Simulation summary

With r²SCAN, we obtain for an O atom (bonded to 1 In, 2 Ga and 1 Zn; to 2 Ga and 1 Zn without the defect; 3.83 Å from the defect) at an O vacancy holding one H (charge -1; as H on metal; the missing O was bonded to 2 In, 1 Ga and 1 Zn; nearest metals In at 1.3 Å, In at 2.1 Å, Ga at 2.3 Å, Zn at 2.7 Å and Ga at 3.4 Å) in amorphous InGaZnO4 cooled from the melt at 3 K/ps (remark: such values missed their lab check; a learned potential made the glass; metals trap two of the electrons, and in HSE06 such forms are almost never as stable as charge +1) a nuclear quadrupole coupling constant C_Q of ¹⁷O of -3.97 MHz and an asymmetry parameter η of the electric field gradient tensor of 0.67.